crystal  case  functional  remark  result
dissociation of adsorbed CHCHCCH into adsorbed CHCCHC and H on Ir(211)  -  optB88-vdW//rev-vdW-DF2  the same calculation in rev-vdW-DF2 missed its lab check  activation energy from the adsorbed reactant 0.75 eV
surface reaction CH3C(CH2)(CH3)NH2_ads → CH3C(CH2)CH3_ads + NH2_ads at the N/Ti-terminated (100) surface of TiN  -  RPBE//rev-vdW-DF2  -  activation energy from the adsorbed reactant 0.77 eV
reaction CoCp2* → Co(cyclo[CCHCHCHCH])(Cp)* + H* on Co/Si-terminated CoSi(100)  -  rev-vdW-DF2  this method missed its lab check  activation energy from the adsorbed reactant 0.20 eV; transition-state level on the energy profile, with the gas-phase reactant as zero -1.22 eV
dissociation of adsorbed SiHF3 into adsorbed SiHF2 and F on Rh(111)  -  RPBE//rev-vdW-DF2  it probably has a faster way to split; DFT didn't follow the whole path; the reactant is unbound in this method, so this means little  activation energy from the adsorbed reactant 1.21 eV
reaction NiCp(NO)* → Ni(Cp)* + NO* on Ni(111)  -  optB88-vdW//rev-vdW-DF2  the same calculation in rev-vdW-DF2 missed its lab check  activation energy from the adsorbed reactant 0.44 eV; transition-state level on the energy profile, with the gas-phase reactant as zero -1.79 eV
CpAl(N(CH3)2)(ads) → Al(N(CH3)2)(ads) + Cp(ads) on the Al/Ir-terminated (110) surface of IrAl  -  r2SCAN+rVV10//rev-vdW-DF2  the same calculation in rev-vdW-DF2 missed its lab check  activation energy from the adsorbed reactant 0.52 eV
dissociation of adsorbed MoO2Br2 into adsorbed MoOBr2 and O on Mo/N-terminated β-Mo2N(001)  -  r2SCAN+rVV10//rev-vdW-DF2  the same calculation in rev-vdW-DF2 missed its lab check; it probably has a faster way to split; further bonds break past the saddle  activation energy from the adsorbed reactant 1.64 eV; transition-state level on the energy profile, with the gas-phase reactant as zero -4.49 eV
SiBr3I_ads → SiBr2I_ads + Br_ads on silicon-terminated tetragonal WSi2(112)  -  rev-vdW-DF2  this method missed its lab check; an adsorbate has partly split; the barrier may be far too high, as the path may not begin at the reactant's lowest pose; the saddle is mainly another motion than the bond's breaking  activation energy from the adsorbed reactant 0.69 eV
Rh(CH2CHCH2)(CO)* → Rh(CH2CHCH2)* + CO* on Si-terminated RhSi(011) (MnP type, lattice parameters b < a < c)  -  RPBE//rev-vdW-DF2  only an estimate, as no saddle converged  activation energy from the adsorbed reactant 1.43 eV
reaction Ru(Me-amd)(CO)* → Ru(Me-amd)* + CO* on Ru(0001)  Me-amd: N,N'-dimethylacetamidinate  RPBE//rev-vdW-DF2  close to its periodic image, so may depend on the cell's size  activation energy from the adsorbed reactant 0.37 eV
AlH(CH3)2Cl* → Al(CH3)2Cl* + H* on Al/Rh-terminated RhAl(110)  -  optB88-vdW//rev-vdW-DF2  the same calculation in rev-vdW-DF2 missed its lab check; a bond is so stretched that an adsorbate may be little more than its pieces  activation energy from the adsorbed reactant 0.01 eV
reaction MoCp(CO)2(NO)* → Mo(CO)2(NO)* + (Cp)* on Mo(111)  -  r2SCAN+rVV10//rev-vdW-DF2  the same calculation in rev-vdW-DF2 missed its lab check; it probably has a faster way to split  activation energy from the adsorbed reactant 0.84 eV; transition-state level on the energy profile, with the gas-phase reactant as zero -5.39 eV